Computed values

Q: What does DFT (PBEsol) give for Ga incorporated on the B sublattice (next to 5 B and 1 C) in boron carbide (B<sub>13</sub>C<sub>2</sub>) (1 in every 52 substituted)?
A: The substitution energy is 2.42 eV.

Q: What does vdW-DF-cx give for Si incorporated on the Ga sublattice in Ba<sub>2</sub>GaSn<sub>6</sub> (Fm-3m, #225) (1 in every 4 substituted) (remark: doubtful: it includes the strain energy of another functional's geometry)?
A: The substitution energy is 0.71 eV.

Q: What does hybrid DFT (HSE06) give for Ru incorporated on the Zn sublattice in O<sub>4</sub>SiZn<sub>2</sub> phase II (1 in every 16 substituted)?
A: The substitution energy is 4.16 eV.

Task: estimate the PET-OMAD-S (machine-learned potential) result for Si incorporated on the P sublattice in hexagonal Cu<sub>3</sub>P (1 in every 6 substituted).
Answer: substitution energy -0.18 eV

Task: estimate the DFT (r2SCAN) result for Co incorporated on the Au sublattice (site 2 of 4) in AgAu<sub>9</sub>In<sub>2</sub> (P4/mmm, #123) (1 in every 18 substituted).
Answer: substitution energy 0.61 eV

Q: What does DFT (PBEsol) give for Sb incorporated on the Cu sublattice in chalcopyrite AlCuS<sub>2</sub> (1 in every 10 substituted)?
A: The substitution energy is 3.05 eV.

Task: estimate the hybrid DFT (HSE06) result for Ti substituting for Nb in Nb2PdAl3 (P63/mmc) (1 in 12) (remark: doubtful: it includes the strain energy of another functional's geometry).
Answer: substitution energy 0.29 eV

Q: What does MS0 give for Sc incorporated on the Hf sublattice (site 2 of 2) in Hf<sub>2</sub>N<sub>4</sub>VZr (R3m, #160) (1 in every 8 substituted) (remark: doubtful: it includes the strain energy of another functional's geometry)?
A: The substitution energy is -1.76 eV.

Task: estimate the r2SCAN+SOC result for As incorporated on the Bi sublattice in BiGaPt<sub>5</sub> (P4/mmm, #123) (1 in every 4 substituted).
Answer: substitution energy -0.29 eV

Task: estimate the rev-vdW-DF2 result for Ga incorporated on the Ge sublattice (site 1 of 6) in Ge<sub>11</sub>Si (C2, #5) (1 in every 44 substituted) (remark: doubtful: it includes the strain energy of another functional's geometry).
Answer: substitution energy -0.10 eV

Task: estimate the rMS-RPBEl result for Pb incorporated on the In sublattice in Cl<sub>6</sub>Cs<sub>2</sub>InK (Fm-3m, #225) (1 in every 4 substituted) (remark: doubtful: it includes the strain energy of another functional's geometry).
Answer: substitution energy 1.63 eV

Q: What does PET-OMat-S (machine-learned potential) give for Mo incorporated on the Mn sublattice in Au<sub>7</sub>Mn (C2/m, #12) (1 in every 4 substituted)?
A: The substitution energy is 1.71 eV.

Q: What does AM05 give for Au incorporated on the Zn sublattice in ilmenite-type GeO<sub>3</sub>Zn (1 in every 8 substituted) (remark: doubtful: it includes the strain energy of another functional's geometry)?
A: The substitution energy is 5.21 eV.

Task: estimate the PET-MAD-S 1.6 (machine-learned potential) result for Zn incorporated on the In sublattice in InIrY<sub>2</sub> (P4/mmm, #123) (1 in every 8 substituted).
Answer: substitution energy 0.59 eV

Q: What does hybrid DFT (HSE06) give for Se incorporated on the S sublattice in InSY<sub>3</sub> (Cmcm, #63) (1 in every 6 substituted)?
A: The substitution energy is 0.70 eV.

Task: estimate the r2SCAN+rVV10 result for C incorporated on the Si sublattice in stannite Cu<sub>2</sub>SiTe<sub>4</sub>Zn (I-42m, #121) (1 in every 5 substituted).
Answer: substitution energy 3.57 eV

Task: estimate the DFT (PBEsol) result for Se substituting for P (next to 1 Al and 3 In) in InAl3P2As2 (P3m1) (1 in 18).
Answer: substitution energy 0.42 eV

Q: What does PET-OMAD-S (machine-learned potential) give for Zr incorporated on the Hf sublattice in GaHf<sub>2</sub>N (R-3m, #166) (1 in every 14 substituted)?
A: The substitution energy is -0.19 eV.

Q: What does DFT (r2SCAN) give for Co substituting for Fe in FeSi (Pm-3m) (1 in 16)?
A: The substitution energy is 0.04 eV.

Q: What does SevenNet-l3i5 (machine-learned potential) give for Mn incorporated on the vanadium sublattice (site 1 of 5) in RuV<sub>11</sub> (C2/m, #12) (1 in every 22 substituted)?
A: The substitution energy is -0.22 eV.

Task: estimate the SCAN+rVV10 result for Zn incorporated on the Ag sublattice in Ag<sub>2</sub>F<sub>6</sub>Pt (R-3, #148) (1 in every 8 substituted) (remark: doubtful: it includes the strain energy of another functional's geometry).
Answer: substitution energy -0.77 eV

Q: What does DFT (r2SCAN) give for Sn incorporated on the Si sublattice in Cr3Si-type Mo<sub>3</sub>Si (1 in every 8 substituted)?
A: The substitution energy is 1.78 eV.

Q: What does hybrid DFT (HSE06) give for S substituting for Sb in a sheet of SbSeO (1 in 10) (remark: doubtful: the cell isn't fully relaxed)?
A: The substitution energy is 1.66 eV.

Task: estimate the hybrid DFT (HSE06) result for La incorporated on the Mo sublattice in MoN (P3m1, #156) (1 in every 18 substituted) (remark: doubtful: the cell isn't fully relaxed).
Answer: substitution energy 0.70 eV

Q: What does r2SCAN+SOC give for Ga incorporated on the Zn sublattice in Ca<sub>2</sub>Rh<sub>3</sub>Zn (R-3m, #166) (1 in every 4 substituted)?
A: The substitution energy is -0.79 eV.

Task: estimate the DFT (r2SCAN) result for Se incorporated on the P sublattice (next to 4 In) in AlIn<sub>4</sub>P<sub>4</sub>Sb (I-4m2, #119) (1 in every 12 substituted).
Answer: substitution energy 0.37 eV

Task: estimate the hybrid DFT (HSE06) result for Sc incorporated on the Sr sublattice in layered perovskite O<sub>4</sub>RuSr<sub>2</sub> (I4/mmm, #139) (1 in every 10 substituted).
Answer: substitution energy -1.64 eV

Task: estimate the DFT (PBEsol) result for B incorporated on the C sublattice (site 5 of 6) in C<sub>6</sub>Si<sub>3</sub>Ta<sub>2</sub>Ti (P3m1, #156) (1 in every 18 substituted).
Answer: substitution energy 1.31 eV

Q: What does SevenNet-0 (machine-learned potential) give for Cu substituting for Cr in CrRhAs (P31m) (1 in 9) (remark: not the ground state)?
A: The substitution energy is 0.17 eV.

Q: What does MACE-MPA-0 (machine-learned potential) give for Re incorporated on the Mo sublattice in AlC<sub>2</sub>Mo<sub>2</sub>Ti MAX phase (1 in every 16 substituted)?
A: The substitution energy is 0.09 eV.

Task: estimate the DFT (PBEsol) result for Ga incorporated on the Si sublattice (site 2 of 3) in La<sub>2</sub>Pt<sub>3</sub>Si<sub>4</sub>Sn (C222, #21) (1 in every 12 substituted).
Answer: substitution energy 0.38 eV

Task: estimate the hybrid DFT (HSE06) result for Cr incorporated on the Nb sublattice in 2H-NbSe<sub>2</sub> (P6<sub>3</sub>/mmc, #194) (1 in every 8 substituted) (remark: doubtful: it includes the strain energy of another functional's geometry).
Answer: substitution energy 0.58 eV